Computed values

Formula & Space group & Case & Functional & Remark & Result \\
\hline
clean (110)-oriented In$_{0.5}$Ga$_{0.5}$As surface & - & O atom (bonded to H and C; donating an H bond to O) of intact adsorbed acetylacetone (enol), θ = 0.69 nm⁻² & r2SCAN+rVV10 & the alloy is an ordered stand-in & d(O–H) 1.01 angstrom; d(O–C) 1.32 angstrom; H···acceptor distance of the hydrogen bond donated to O 1.54 angstrom; height z (z = 0 at the top heavy atom of the adsorbate-free surface) 1.4 angstrom \\
GaN (gallium nitride) & - & B–Mn defect pair (B$_{Ga}$–Mn$_{Ga}$), charge +2, spin 1, about Cs symmetry, nucleus: Ga with 4 N at 1.92 to 2.00 Å, 3.16 Å from the atom with the most spin, mean of 2 alike & HSE06 & the isotropic part lacks core polarization & A$_{iso}$(⁶⁹Ga) 33.3 MHz; dipolar hyperfine coupling T(⁶⁹Ga) (A∥ = A$_{iso}$ + 2T) 2.00 MHz \\
Ga on Si's site near the interface of SiO2 on the polar faces of GaN & - & 2.0 Å into the amorphous SiO2 from interface 1, the Ga face, (0001), of GaN against SiO2, at a site bonded to 4 O & HSE06 & one site in one model & total spin magnetisation in charge state 0 1 μB; nearest-neighbor distance of the Ga atom, to O, charge state 0 1.764 angstrom; IAO partial charge on Ga (charge state 0) 1.20 e; Hirshfeld spin population of the most spin-polarized atom, O, charge state 0 0.81 μB \\
amorphous In-Ga-Zn oxide (In:Ga:Zn = 1:4:1) & - & O atom (bonded to 2 Ga and 1 Zn; 3.65 Å from the defect) at an O vacancy holding one H (charge -1; as H on metal; the missing O was bonded to 3 Ga; nearest metals Ga at 1.5 Å, Ga at 2.1 Å, Ga at 2.4 Å, Ga at 3.7 Å and Ga at 3.8 Å) & LAK on r2SCAN geometries & such values missed their lab check; a learned potential made the glass; metals trap two of the electrons, and in HSE06 such forms are almost never as stable as charge +1 & ¹⁷O quadrupolar coupling constant C_Q 4.22 MHz \\
1.3×10²¹ cm⁻³ Se-doped SiC (polytype 4H, P63mc, Si-site dopant fraction 2.78%) & - & ordered neutral k-site dopants, 4 C neighbors, undoped-host lattice (r2SCAN), site sym. 3m, w/o SOC & TASK on r2SCAN geometries & not checked against measurements; another form is close in energy, and other methods may prefer it; other states lie between the host-like edges & computed change in the gap between the host-like VBM and CBM on doping -0.073 eV \\
Al$_{3}$YN$_{4}$ & Cm, monoclinic & Au at the Al position, ordered alloy, Wyckoff position 2a, coordinated by 4 N at an average distance of 1.96 Å & DD-RSH-CAM & - & nearest-neighbour Au–N distance, charge state +4 2.07 angstrom; Au displacement from the ideal lattice site, charge state +4 0.68 angstrom; nearest-neighbour Au–N distance, charge state +3 2.08 angstrom; Au displacement from the ideal lattice site, charge state +3 0.67 angstrom; nearest-neighbour Au–N distance, charge state -1 2.12 angstrom; Au displacement from the ideal lattice site, charge state -1 0.65 angstrom \\
amorphous In-Zn-O with In:Zn = 1:3 & - & O atom (bonded to 1 In and 3 Zn; 3.89 Å from the defect) at interstitial H (charge +1; as a hydroxyl; nearest metals Zn at 2.2 Å, Zn at 2.3 Å, Zn at 2.5 Å, Zn at 2.7 Å and Zn at 2.7 Å) & LAK on r2SCAN geometries & such values missed their lab check; a learned potential made the glass & ¹⁷O quadrupolar coupling constant C_Q -2.10 MHz \\
amorphous indium gallium zinc oxide with an atomic ratio of In:Ga:Zn = 2:1:2 & - & O atom (bonded to 1 In, 1 Ga and 2 Zn; to 1 Ga and 2 Zn without the defect; 2.94 Å from the defect) at two interstitial H from a split H2 (charge 0; as one H on metal and a hydroxyl; the metals nearest to either H are Zn at 1.6 Å, In at 2.7 Å, In at 2.8 Å, Zn at 2.8 Å and In at 3.1 Å) & r2SCAN & such values missed their lab check; a learned potential made the glass & ¹⁷O quadrupolar coupling constant C_Q -2.29 MHz; EFG tensor asymmetry 0.57 \\
polar orthorhombic (Pca21) ZrO2 with Ga on 6.25% of the cation sites and compensating vacancies on 1.56% of the O sites & - & (001) film at -2% biaxial strain, one quasi-random Zr30Ga2O63 cell, uniform polarization reversal with the polar and spacer layers swapping roles & r2SCAN+rVV10 & not checked against measurements & end-point energy difference of the switching path (final minus initial) at fixed dopant arrangement 30.0 meV per formula unit; spontaneous polarisation along c, taken as half the switched charge 49.6 μC/cm2 \\
amorphous InGaZnO4 with 6.9 OH per nm² & - & O atom (in C2H7GaNO; bonded to H and Ga; accepting an H bond from O) of the adsorbed product of the step O-Ga(NMe2)2* + H2O → O-Ga(NMe2)(OH)* + HNMe2 (earlier: Ga(NMe2)3 monomer binds at O-H and loses NMe2 as HNMe2), coverage 0.86 per nm² & r2SCAN on r2SCAN+rVV10 geometries & one small patch, and a learned potential made the glass; the surface is metastable, as it has a lower form; the product may have lower forms & atoms-in-molecules (AIM) charge on O in the ground state -1.27 e; Bader charge of O with the core hole (hole charge included) -0.82 e; adsorbate Bader electron gain in the core-hole state (overstates charge transfer) 0.22 \\
theta-aluminum oxide & - & F–Mg defect pair (F$_{O}$–Mg$_{Al}$), most favourable atomic arrangement for each defect charge & r2SCAN & not checked against measurements & lowest eigenvalue of the elastic dipole tensor in charge state 0 (positive for lattice expansion) 4.8 eV; intermediate eigenvalue of the elastic dipole tensor in charge state 0 (positive for lattice expansion) 7.0 eV; P$_{1}$ in the 0 charge state (elastic dipole principal values ordered P$_{1}$ ≥ P$_{2}$ ≥ P$_{3}$, positive for dilatation of the crystal) 9.0 eV \\
AlN (aluminum nitride) & - & Ge–vacancy defect pair (Ge$_{Al}$–Vac$_{N}$), net magnetization 1 μB (q = +1), 0 μB (q = 0) & r2SCAN & such values missed their lab check & emission FWHM at 0 K for electron capture in charge state +1 0.51 eV; emission linewidth at 0 K for hole capture by the 0 charge state 0.51 eV \\
amorphous GeSe2 & - & one NH3 molecule & transition-state theory on r2SCAN on r2SCAN+rVV10 geometries & not checked against measurements; a learned potential made the glass; may hold only below about 10^2 Pa; uncertain by an order of magnitude or more; a real film may be far more permeable; in some cells a lower path may be missing, or the top is approximate, as no saddle converged, or one of the path's saddles is unconfirmed, so the barrier may be too low & log10 of the permeation coefficient in mol/(m·s·Pa) (low-pressure limit, 25 °C, median of 5 cells) -24.0 \\
thermal ALD of CuAl2 on Al/Cu-terminated θ-CuAl2(101) from Cu(hfac)(vtms), then Al(N(CH3)2)3, then H2 & - & doses: 10 Pa for 2 s then 100 Pa for 10 s then 100 Pa for 10 s, with 5 s purges, hfac: hexafluoroacetylacetonate, vtms: vinyltrimethylsilane, SiC5H12 & a mean-field microkinetic model on rev-vdW-DF2 (worse than guessing on published processes) & this model missed its lab check; the precursor already loosens a ligand as it lands; the model has no sink for the precursor's carbon, so any that stays limits growth; saturation is unsure, as dense layers rebuild the surface; no growth of CuAl2, with solid AlF3 favoured; that may be false, as this functional puts deposition too far uphill & net number of Al atoms deposited per unit area per cycle at 100 °C 0.00 atoms/nm²; net number of Cu atoms deposited per unit area per cycle at 100 °C 0.00 atoms/nm² \\
C & Fd-3m & Sn on C's site next to a vacancy of C, charge +1, spin 1/2, about C2h symmetry, nucleus: C with 3 C at 1.51 to 1.52 Å and 1 Sn at 2.10 Å, 2.85 Å from the atom with the most spin, mean of 4 alike & r2SCAN on HSE06 geometries & in a test radical the isotropic part was over 25% off the all-electron value & isotropic ¹³C hyperfine coupling constant 24.0 MHz; dipolar ¹³C hyperfine coupling constant T (A∥ = a$_{iso}$ + 2T) 8.69 MHz \\
vacancy on the Si site near the Al$_{2}$O$_{3}$-on-4H-SiC(0001) interface & - & in 4H-SiC, 3.3 Å from interface 1 on the Si face (0001) facing Al$_{2}$O$_{3}$, bonded to 4 C & r2SCAN & one site in one model; shallow levels aren't counted; the defect moves or rebonds away from this site & most stable defect charge state at the valence-band edge of 4H-SiC 2 e; stable charge q for a Fermi energy at the 4H-SiC conduction-band edge -3 e \\